First-principles data

[r2SCAN] AgPdMg4 (P4/mmm): imaginary dielectric function ε2 (interband only) at 0.5 eV = 50, imaginary dielectric function ε2 (interband only) at 0.75 eV = 52, imaginary dielectric function ε2 (interband only) at 1 eV = 25, imaginary dielectric function ε2 (interband only) at 1.25 eV = 13, imaginary dielectric function ε2 (interband only) at 1.5 eV = 10, imaginary dielectric function ε2 (interband only) at 2 eV = 19
[r2SCAN+rVV10] C16H9ClO4 (P-1): density-of-states mass of conduction electrons = 7.3 m_0, 300 K effective density of conduction-band states NC = 5e+20 cm⁻³, energy of the next conduction band above the lowest one = 0.05 eV, hole effective mass mp* = 10 m_0, hole density-of-states effective mass = 6.5 m_0, effective density of states in the valence band at 300 K = 4.2e+20 cm⁻³
[r2SCAN+U] TlAcMn2O6 (Imm2): heat of formation = -2.19 eV per atom
[r2SCAN+rVV10] Ba2MgBiSb (Cmc21): nearest-neighbour Mg–Bi distance = 2.95 Å, nearest-neighbour Mg–Sb distance = 3.01 Å, nearest-neighbour Ba–Bi distance = 3.43 Å
[r2SCAN+rVV10] GdBaCl5 (C2/c): main component Vzz of the EFG tensor at Ba = 4.22 ×10²¹ V/m², asymmetry parameter of the electric field gradient at Ba = 0.30, absolute value of the nuclear quadrupole coupling constant of barium = 24.1 MHz, position of the highest-frequency peak in the barium NQR spectrum = 12.2 MHz, main component Vzz of the EFG tensor at Gd = 9.01 ×10²¹ V/m², asymmetry parameter of the electric field gradient at Gd = 0.88
[r2SCAN] Ru2La3B2N3 (I4/mmm): avg. Bader charge (La) = 1.77 e, avg. Bader charge (Ru) = -0.30 e, avg. Bader charge (B) = 0.58 e, avg. Bader charge (N) = -1.95 e
[r2SCAN+rVV10] MgMnGa4Se8 (P-4): largest sphere-integrated spin magnetic moment = 4.28 μB
[r2SCAN+rVV10] AgCs2Cl5 (I4mm): avg. Bader charge (Cs) = 0.87 e, avg. Bader charge (Ag) = 0.87 e, avg. Bader charge (Cl) = -0.52 e
[r2SCAN+rVV10] ZnTbRbTe3 (Cmcm): electron effective mass m* = 0.51 m_0
[r2SCAN] Ti2Nb3Zn3 (Pmmm): net magnetization = 0.00 Bohr magnetons per atom
[r2SCAN+rVV10] C12H12N2O16Yb2 (P-1): main component Vzz of the EFG tensor at N = -7.91 ×10²¹ V/m², asymmetry parameter of the electric field gradient at N = 0.08, absolute value of the nuclear quadrupole coupling constant of nitrogen = 3.91 MHz, position of the highest-frequency peak in the nitrogen NQR spectrum = 3.01 MHz
[r2SCAN] Hf2CoSb (P21/m): main component Vzz of the EFG tensor at Co = -4.82 ×10²¹ V/m², asymmetry parameter of the electric field gradient at Co = 0.04, absolute value of the nuclear quadrupole coupling constant of cobalt = 49.0 MHz, position of the highest-frequency peak in the cobalt NQR spectrum = 10.5 MHz, main component Vzz of the EFG tensor at Sb = -1.94 ×10²¹ V/m², asymmetry parameter of the electric field gradient at Sb = 0.25
[r2SCAN shifted to the HSE06 gap with spin–orbit coupling] IrNaK2H6 (Fm-3m): direct absorption edge (α = 10 μm⁻¹) = 5.27 eV, linear absorption coefficient (direct transitions, 589 nm) = 0.00 per μm, ideal solar conversion efficiency of a 0.5 micron thick PV cell without phonon-assisted absorption = 0.0 %
[r2SCAN] GaBiBa2O6 (R-3m): electron effective mass m* = 0.28 m_0
[r2SCAN+rVV10] C16H17NO (P21): density-of-states mass of conduction electrons = 6.5 m_0, 300 K effective density of conduction-band states NC = 4.2e+20 cm⁻³, energy of the next conduction band above the lowest one = 0.00 eV, hole effective mass mp* = 4.2 m_0, hole density-of-states effective mass = 4.1 m_0, effective density of states in the valence band at 300 K = 2.1e+20 cm⁻³
[r2SCAN] ReKRb2O4 (I-4): heat of formation = -1.82 eV per atom
[r2SCAN] Np3CdK2O12 (P-1), 237Np nuclear gamma resonance (NGR) spectrum: average isomer shift relative to NpAl2 = -72 mm/s
[r2SCAN] YAuSi (Pmmm): Fermi-level DOS including spin-orbit effects = 0.38 per eV per atom
[r2SCAN+rVV10] ZnKP (P-6m2): number of 3p electrons per potassium atom in filled states = 6.0, normalized first moment of the occupied K 3p projected density of states about the VBM = -14.54 eV, number of 3d electrons per zinc atom in filled states = 10, normalized first moment of the occupied Zn 3d projected density of states about the VBM = -7.12 eV, number of 3p electrons per phosphorus atom in filled states = 4.7, normalized first moment of the occupied P 3p projected density of states about the VBM = -2.19 eV
[r2SCAN] LiPa2TaO8 (Cmmm): calculated direct gap Eg,dir with spin-orbit coupling included = 3.03 eV
[r2SCAN] HgGdSbO (P4/nmm): mean atomic volume = 21.8 Å3/atom
[r2SCAN] SnAuTi4C2 (P-6m2): imaginary dielectric function ε2 (interband only) at 3 eV = 17, imaginary dielectric function ε2 (interband only) at 5 eV = 12
[r2SCAN] CeKRbF6 (P-31c): heat of formation = -3.57 eV per atom
[r2SCAN] Bi2Pt2Y7 (Imm2): nearest-neighbour Y–Pt distance = 2.89 Å, nearest-neighbour Y–Bi distance = 3.17 Å
[r2SCAN] In6Co4Ca (I-42m): avg. Bader charge (Ca) = 1.35 e, avg. Bader charge (Co) = -0.39 e, avg. Bader charge (In) = 0.03 e
[r2SCAN] Cu3OF5 (P-1): main component Vzz of the EFG tensor at O = -13.3 ×10²¹ V/m², asymmetry parameter of the electric field gradient at O = 0.42, absolute value of the nuclear quadrupole coupling constant of oxygen = 8.26 MHz, position of the highest-frequency peak in the oxygen NQR spectrum = 2.40 MHz
[r2SCAN+rVV10 shifted to the HSE06 gap] Ag2NaRb3As2 (Pm): long-wavelength refractive index = 2.64, ε_inf = 6.97, refractive index at 589 nm = 3.52, Δn (long-wavelength limit) = 0.457, birefringence Δn at 589 nm = 1.087, direct absorption edge (α = 1 μm⁻¹) = 1.81 eV
[r2SCAN+rVV10] C8H16CuN8Ni (P-1): electron effective mass me* (13° off the b-axis) = 18 m_0, electron mass 22° off the ab-plane normal = 40 m_0
[r2SCAN] Ba2ThTcO6 (Fm-3m): energy above the hull (EAH) = 55 meV per atom, cohesive energy = 6.34 eV per atom, density = 7.35 g/cm³, formation enthalpy with spin-orbit coupling = -3.006 eV per atom
[r2SCAN] IrNi5Cr2 (Pbam): absolute local spin moment on Cr including SOC = 2.51 μB, absolute local spin moment on Ni including SOC = 0.28 μB, absolute local spin moment on Ir including SOC = 0.48 μB, net spin moment with SOC = 3.55 μB per formula unit
[r2SCAN] LuOHSe (P21/m): bulk-to-shear modulus ratio = 2.23, longitudinal sound velocity = 4.03 km s⁻¹, sound velocity vT (shear mode) = 2.13 km s⁻¹, average acoustic velocity = 2.39 km s⁻¹, Debye temperature TD = 283 K, κph,min = 0.73 W/mK
[r2SCAN+rVV10] Bi2La4SbTe (P2/m): main component Vzz of the EFG tensor at Sb = 1.55 ×10²¹ V/m², asymmetry parameter of the electric field gradient at Sb = 0.69, absolute value of the nuclear quadrupole coupling constant of antimony = 20.4 MHz, position of the highest-frequency peak in the antimony NQR spectrum = 5.68 MHz, main component Vzz of the EFG tensor at Te = 1.64 ×10²¹ V/m², asymmetry parameter of the electric field gradient at Te = 0.66